Calculated properties

- Si(100)-(2×1), with one Br on each dimer atom, one impact of a neutral 5 eV H atom, incident along the normal, aimed at a point 0.1 Å from the highest Si atom, on a line that passes 0.77 Å from Br 2.1 Å above the top and 0.10 Å from Si at the top, slab at 0 K: r2SCAN molecular dynamics (remark: not checked against measurements; a longer run might end differently; one trajectory, not a mean) relaxed depth of the H that stays (below the host's highest atom, negative above it) 0.400 Å, number of the slab's bonds left broken (between the atoms that remain, after relaxing) 1, number of new bonds in the slab (between the atoms that remain, after relaxing) 0.00